Relaxed structures from a DFT study of the reaction Si2H6(g) → Si2H5* + H* (dissociative adsorption) at neighbouring atoms of two dimers in one row (bare Ge and bare Ge) on clean Si(001)-2×1

They can include metastable forms and reference structures, such as a clean host or a free molecule. Learned potentials proposed many of the starting structures, and made any amorphous part.

A slab (Ge2H38Si112), relaxed in r2SCAN+rVV10 with the first 64 atoms held:
152
Lattice="15.3748 0 0 0 15.3748 0 0 0 27.5" pbc="T T F"
H 1.922 0.789 6
H 5.766 0.789 6
H 9.609 0.789 6
H 13.453 0.789 6
H 1.922 3.055 6
H 5.766 3.055 6
H 9.609 3.055 6
H 13.453 3.055 6
H 1.922 4.633 6
H 5.766 4.633 6
H 9.609 4.633 6
H 13.453 4.633 6
H 1.922 6.899 6
H 5.766 6.899 6
H 9.609 6.899 6
H 13.453 6.899 6
H 1.922 8.476 6
H 5.766 8.476 6
H 9.609 8.476 6
H 13.453 8.476 6
H 1.922 10.742 6
H 5.766 10.742 6
H 9.609 10.742 6
H 13.453 10.742 6
H 1.922 12.32 6
H 5.766 12.32 6
H 9.609 12.32 6
H 13.453 12.32 6
H 1.922 14.586 6
H 5.766 14.586 6
H 9.609 14.586 6
H 13.453 14.586 6
Si 1.922 1.922 6.968
Si 5.766 1.922 6.968
Si 9.609 1.922 6.968
Si 13.453 1.922 6.968
Si 1.922 5.766 6.968
Si 5.766 5.766 6.968
Si 9.609 5.766 6.968
Si 13.453 5.766 6.968
Si 1.922 9.609 6.968
Si 5.766 9.609 6.968
Si 9.609 9.609 6.968
Si 13.453 9.609 6.968
Si 1.922 13.453 6.968
Si 5.766 13.453 6.968
Si 9.609 13.453 6.968
Si 13.453 13.453 6.968
Si 0 1.922 8.327
Si 3.844 1.922 8.327
Si 7.687 1.922 8.327
Si 11.531 1.922 8.327
Si 0 5.766 8.327
Si 3.844 5.766 8.327
Si 7.687 5.766 8.327
Si 11.531 5.766 8.327
Si 0 9.609 8.327
Si 3.844 9.609 8.327
Si 7.687 9.609 8.327
Si 11.531 9.609 8.327
Si 0 13.453 8.327
Si 3.844 13.453 8.327
Si 7.687 13.453 8.327
Si 11.531 13.453 8.327
Si 3.889 0 9.672
Si 7.648 -0.001 9.676
Si 11.57 0.002 9.691
Si 15.338 0.001 9.691
Si 3.878 3.843 9.692
Si 7.652 3.845 9.696
Si 11.569 3.844 9.677
Si 15.33 3.843 9.673
Si 3.889 7.687 9.673
Si 7.647 7.689 9.677
Si 11.568 7.687 9.693
Si 15.34 7.687 9.691
Si 3.88 11.531 9.692
Si 7.654 11.529 9.696
Si 11.571 11.529 9.676
Si 15.33 11.531 9.672
Si 1.939 0.002 10.936
Si 9.6 0.001 10.943
Si 1.903 3.842 10.94
Si 1.94 7.688 10.939
Si 9.598 7.691 10.946
Si 1.904 11.532 10.938
Si 9.623 3.853 10.954
Si 9.626 11.523 10.953
Si 5.765 0 11.123
Si 13.451 3.84 11.122
Si 5.766 7.685 11.125
Si 13.452 11.534 11.121
Si 13.454 0 11.155
Si 5.762 3.842 11.155
Si 13.456 7.687 11.151
Si 5.764 11.53 11.155
Si 1.922 1.92 12.269
Si 9.607 1.923 12.272
Si 1.92 5.766 12.264
Si 9.602 5.779 12.283
Si 1.919 9.611 12.267
Si 9.605 9.599 12.287
Si 1.918 13.456 12.262
Si 9.616 13.456 12.266
Si 5.764 1.907 12.549
Si 13.45 1.934 12.549
Si 13.453 5.749 12.539
Si 5.765 5.775 12.547
Si 5.765 9.596 12.546
Si 13.449 9.623 12.538
Si 13.447 13.441 12.545
Si 5.764 13.467 12.545
Si 3.738 1.802 13.804
Si 7.788 1.807 13.805
Si 0.103 2.029 13.801
Si 11.423 2.031 13.804
Si 0.1 5.647 13.795
Si 11.435 5.667 13.801
Si 3.735 5.872 13.797
Si 7.781 5.87 13.812
Si 3.738 9.495 13.8
Si 7.788 9.474 13.79
Si 0.097 9.724 13.795
Si 11.44 9.734 13.81
Si 0.102 13.34 13.796
Si 11.429 13.325 13.809
Si 3.733 13.564 13.794
Si 7.804 13.593 13.764
Si 2.865 3.837 14.532
Si 8.66 3.842 14.521
Si 0.962 7.685 14.521
Si 10.582 7.702 14.544
Si 2.857 11.529 14.523
Si 0.979 15.37 14.535
Si 10.554 15.364 14.525
Ge 8.605 11.536 14.689
Si 10.882 3.85 15.249
Si 3.182 7.682 15.248
Si 8.329 15.37 15.246
Si 0.642 3.84 15.253
Si 0.636 11.53 15.257
Si 10.98 11.529 15.332
Si 3.205 15.366 15.266
Ge 8.294 7.685 15.393
H 5.695 12.393 16.111
H 7.903 11.484 16.504
H 5.48 8.882 16.966
Si 6.564 11.83 17.174
Si 5.755 9.829 18.072
H 6.905 12.877 18.164
H 4.499 10.125 18.808
H 6.765 9.268 19
